Calculated properties

According to r2SCANh, NbMoO₅(OH) (No. 7) has a total magnetic moment per atom of 0.00 Bohr magnetons per atom. At the DFT (PBEsol) level, CaMgPd₂H₆ (calcium magnesium palladium hydride) (No. 155) shows a mean atomic volume of 9.4 Å³/atom. According to r2SCAN, of the electrons alone, at long wavelengths, RbHgF3 (P63/mmc) has a real part of the refractive index of 1.519 and a birefringence magnitude of 0.023. At the hybrid DFT (HSE06) level, Rb₄ZnSbCl₃ (No. 129) shows a mean atomic volume of 35.6 Å³/atom. At the vdW-DF3-opt2 level, ZrP₂O₇ (No. 148) shows a highest Γ-point phonon frequency without LO–TO splitting of 1143 cm-1 and a position of the strongest Raman peak between 700 and 1400 cm⁻¹ of 1052 cm-1. At the r2SCAN+rVV10 level, rucklidgeite (PbBi2Te4) (R-3m) shows a static k value of 88.7. At the r2SCAN+rVV10 level, HgVO₃ (mercury vanadium oxide) (No. 12) (remark: without LO-TO splitting) shows an ω_max(Γ) of 946 cm-1. According to DFT (r2SCAN), Tl₄GeO₄ (No. 82) has an E_form of -1.09 eV per atom.